First-principles data

- H interstitial defect in a low-density amorphous InGaZnO4 network (5.53 g cm⁻³), 168-atom cell, configuration 1: HISS (remark: a learned potential made the glass; the activation energy is too high, to judge by measurements; the highest saddle's energy is only estimated) long-range Em from the lowest-energy site in the +1 charge state 1.25 eV